Calculated properties

Q: What does PBEsol give for RhRu3 (P-6m2)?
A: The density of states within about 0.2 eV of the Fermi energy is 0.837 states/eV per atom, the mean Fermi velocity ⟨vF⟩ is 5.523 10⁵ m/s, the Hill shear modulus is 187.5 GPa, the VRH-averaged elastic modulus E is 473.7 GPa, the elastic stiffness c11 is 599.8 GPa and the elastic stiffness c12 is 206.2 GPa.

Q: What does PBEsol give for hexagonal Ti3Sn?
A: The density of states within about 0.2 eV of the Fermi energy is 1.024 states/eV per atom.

Q: What does r2SCAN give for rutile RuO2 (-0.5% uniaxial strain parallel to [110])?
A: The density of states within about 0.2 eV of the Fermi energy is 0.479 states/eV per atom, the polarization-averaged intraband plasma energy is 3.472 eV, the orientationally averaged ρλ figure of merit is 14.04 10⁻¹⁶ Ω m², the strain energy per atom is 0.384 meV atom⁻¹ and the tension-positive uniaxial stress is -2.353 GPa.
As measured, unstrained RuO2 (P42/mnm) has a plasma energy of 5.22 eV (Drude term of Drude-Lorentz fit, bulk).

Q: What does r2SCAN give for rock-salt LaSb (Fm-3m) (-1% biaxial strain in the (001) plane) (remark: doubtful)?
A: The density of states within about 0.2 eV of the Fermi energy is 0.078 states/eV per atom.

Task: estimate the r2SCAN result for fluorite-type TiH2.
Answer: density of states within about 0.2 eV of the Fermi energy 0.552 states/eV per atom, mean Fermi velocity ⟨vF⟩ 1.981 10⁵ m/s, polarization-averaged intraband plasma energy 2.952 eV and orientationally averaged ρλ figure of merit 10.87 10⁻¹⁶ Ω m²

Q: What does r2SCAN give for Mo3Al5 (P4/mmm, No. 123)?
A: The density of states within about 0.2 eV of the Fermi energy is 0.610 states/eV per atom.

Task: estimate the LDA result for W2IrCu (Pmm2).
Answer: density of states within about 0.2 eV of the Fermi energy 0.644 states/eV per atom and mean Fermi velocity ⟨vF⟩ 4.061 10⁵ m/s

Q: What does PBE give for TaSiB2 (R-3m)?
A: The density of states within about 0.2 eV of the Fermi energy is 0.505 states/eV per atom and the mean Fermi velocity ⟨vF⟩ is 5.581 10⁵ m/s.

Task: estimate the PBEsol result for TaMo2CN2 (P3m1, No. 156).
Answer: density of states within about 0.2 eV of the Fermi energy 0.324 states/eV per atom, Hill shear modulus 217.7 GPa, VRH-averaged elastic modulus E 545.0 GPa, elastic stiffness c11 642.4 GPa, elastic stiffness c12 191.8 GPa and elastic stiffness c13 216.7 GPa

Task: estimate the r2SCAN result for NiRhAl2 (P4/mmm) (on the lattice of TiRhAl2).
Answer: density of states within about 0.2 eV of the Fermi energy 0.356 states/eV per atom, mean Fermi velocity ⟨vF⟩ 7.627 10⁵ m/s and largest local magnetic moment (spin contribution) 0.000 μB

Q: What does PBE give for Ti2RuCu (P4/mmm, No. 123)?
A: The density of states within about 0.2 eV of the Fermi energy is 1.001 states/eV per atom and the mean Fermi velocity ⟨vF⟩ is 2.477 10⁵ m/s.

Task: estimate the revPBE result for L12 TaCo3 (Pm-3m, No. 221).
Answer: density of states within about 0.2 eV of the Fermi energy 0.910 states/eV per atom and mean Fermi velocity ⟨vF⟩ 2.625 10⁵ m/s